First-principles data

B diffusion along the Σ17 (530)[001] symmetric tilt grain boundary in bcc Mo by PBEsol (remark: the same calculation in r2SCAN missed its lab check) => segregation energy from its most stable site in bulk Mo (negative if bound) -3.19 eV